{"compound": "TaWCo4 intermetallic", "space_group": "P-6m2", "system": "point defect Fe_Co (site 3 of 3), doped with 4.17% iron", "method": "PBEsol", "electronic density of states near the Fermi level (within about 0.4 eV) [states/eV per atom]": 1.426, "DOS spin polarization near E_F [%]": -0.95, "M_tot per cell [Bohr magnetons]": 3.188, "largest local spin magnetic moment μ_spin [Bohr magnetons]": 1.227}
{"compound": "niobium tungsten selenide NbWSe4", "space_group": "P-6m2", "system": "neutral point defect Va_W, periodic cell with 24 atoms", "method": "GFN1-xTB (tight binding)", "electronic density of states near the Fermi level (within about 0.4 eV) [states/eV per atom]": 0.898}
{"compound": "NbWSSe3", "space_group": "P3m1", "system": "neutral point defect W_Se (site 2 of 3), periodic cell with 24 atoms", "method": "GFN1-xTB (tight binding)", "remark": "doubtful: it relaxed to a cell whose proportions differ from the given one's by over 8%", "electronic density of states near the Fermi level (within about 0.4 eV) [states/eV per atom]": 0.500}
{"compound": "ordered Si0.5Sn0.5", "space_group": "R3m", "method": "PBE", "electronic density of states near the Fermi level (within about 0.4 eV) [states/eV per atom]": 0.128}
{"compound": "RuCuAl4 intermetallic", "space_group": "R-3m", "method": "r²SCAN", "electronic density of states near the Fermi level (within about 0.4 eV) [states/eV per atom]": 0.364}
{"compound": "HfVO4", "space_group": "Cmmm", "system": "neutral V vacancy, 24-atom cell", "method": "PBE", "electronic density of states near the Fermi level (within about 0.4 eV) [states/eV per atom]": 0.226, "M_tot per cell [Bohr magnetons]": 0.001, "largest local spin magnetic moment μ_spin [Bohr magnetons]": 0.000}
{"compound": "lanthanum iridium germanide LaIrGe3", "space_group": "I4mm", "method": "LDA", "electronic density of states near the Fermi level (within about 0.4 eV) [states/eV per atom]": 0.328}
{"compound": "orthorhombic palladium monogermanide (0 1 0)", "system": "t_film = 7.0 Å", "method": "optB86b-vdW", "electronic density of states near the Fermi level (within about 0.4 eV) [states/eV per atom]": 0.425}
{"compound": "WTi3C4", "space_group": "R-3m", "system": "V substituting for Ti (site 1 of 2), 16.7% V", "method": "PBEsol", "electronic density of states near the Fermi level (within about 0.4 eV) [states/eV per atom]": 0.340}
{"compound": "cadmium tin oxide CdSn5O6", "space_group": "Pmm2", "method": "PBE", "remark": "doubtful", "electronic density of states near the Fermi level (within about 0.4 eV) [states/eV per atom]": 0.104}
{"compound": "AgAl6 intermetallic", "space_group": "C2/m", "system": "point defect Pb_Al (next to 2 Ag and 10 Al), doped with 4.17% lead", "method": "LDA", "electronic density of states near the Fermi level (within about 0.4 eV) [states/eV per atom]": 0.373}
{"compound": "ordered Sn0.5Ge0.25Si0.25", "space_group": "P3m1", "system": "neutral point defect Va_Ge (next to 4 Si), periodic cell with 32 atoms", "method": "PBEsol", "electronic density of states near the Fermi level (within about 0.4 eV) [states/eV per atom]": 0.235}